DFT results

calcium amidoborane [C2] | r2SCAN+rVV10 | exfoliation energy: 17.5 meV/Å² | exfoliation energy: 22 meV/atom | layer ionisation energy: 5.54 eV | layer electron affinity: 1.08 eV
Au2P2Se6 [C2/m] | r2SCAN+rVV10 | exfoliation energy: 16.6 meV/Å² | exfoliation energy: 60 meV/atom | layer work function: 5.14 eV | layer thickness between outermost nuclei: 3.78 Å | layer spacing in the crystal: 6.80 Å
V(SH)S [P2$_1$/m] | r2SCAN+rVV10 | exfoliation energy: 21.2 meV/Å² | exfoliation energy: 56 meV/atom | exfoliation energy from a better stacking: 22.7 meV/Å² | layer ionisation energy: 4.65 eV
CdBr2 [P63mc] | r2SCAN+rVV10 | exfoliation energy: 12.4 meV/Å² | exfoliation energy: 57 meV/atom | layer ionisation energy: 7.59 eV | layer electron affinity: 3.61 eV | layer thickness between outermost nuclei: 3.14 Å
Ta$_2$PdS$_6$ [C2/m] | r2SCAN+rVV10 | exfoliation energy: 22.2 meV/Å² | exfoliation energy: 74 meV/atom | layer states at Fermi level: 0.08 per eV per atom | layer band overlap: 0.06 eV | layer work function: 5.69 eV
Ba$_2$O [P4/nmm] | r2SCAN+rVV10 | exfoliation energy: 30.2 meV/Å² | exfoliation energy: 130 meV/atom | layer work function: 2.06 eV | layer thickness between outermost nuclei: 6.57 Å | layer strain when freed: -1.1 %
Zr$_2$CBi$_2$ [R$\bar{3}$m] | r2SCAN+rVV10 | exfoliation energy: 24.8 meV/Å² | exfoliation energy: 50 meV/atom | exfoliation energy from a better stacking: 26.0 meV/Å² | layer states at Fermi level: 0.32 per eV per atom | layer work function: 4.28 eV
MnP$_2$S$_6$ [C2] | r2SCAN+rVV10 | exfoliation energy: 16.9 meV/Å² | exfoliation energy: 55 meV/atom | layer ionisation energy: 6.43 eV | layer electron affinity: 5.63 eV